Calculated properties

| Crystal | Space group | Case | Functional | Result |
|---|---|---|---|---|
| Ta₃Ti₅ | R32 | - | PBEsol+DMFT | largest long-lived d-shell local moment in the paramagnetic state 0.193 μ_B; max. instantaneous d moment 1.648 μ_B; m*/m_band 1.138 |
| Ti3Se4 | P63/m | - | PBEsol+DMFT | largest long-lived d-shell local moment in the paramagnetic state 0.162 μ_B; max. instantaneous d moment 1.599 μ_B; m*/m_band 1.247 |
| ZnV₂O₄ | I4₁/amd | +3% biaxial strain in the (001) plane | PBEsol+DMFT | largest long-lived d-shell local moment in the paramagnetic state 1.911 μ_B; max. instantaneous d moment 2.137 μ_B |
| V₂MoSe₆ | P6̄m2 | +1% uniaxial strain along [11-20] | PBEsol+DMFT | largest long-lived d-shell local moment in the paramagnetic state 0.608 μ_B; max. instantaneous d moment 1.871 μ_B; m*/m_band 1.641 |